wurtzite ZnS (P63mc), (10-10) surface, 13.3 Å film by DFT-PBE => mean distance to the nearest neighbour 2.311 Å, distance between the film's outermost nuclei 11.42 Å, shortest distance between two atoms 2.224 Å
CuAl2 (001) surface (C2/m), slab thickness = 18.0 Å by DFT-PBEsol => calculated band gap 0.00 eV; vs observed: bulk CuAl2 (CuAl2 type, I4/mcm): band gap = 0 eV (a metal, no gap)